First-principles data

## C in Al8Ga28N36
VASP (HSE06 on PBE+U geometries) results
level above the valence edge: 1.115 eV
barrier to hole capture: 0.248 eV
DLTS peak temperature: 511 K
luminescence energy: 2.19 eV

## calcium in Al3Ga25In8N36 of thickness 10 nm
HSE06 with charge correction, with the valence edge from PBE+U shifted to HSE06 results
level above the valence edge: 0.5811 eV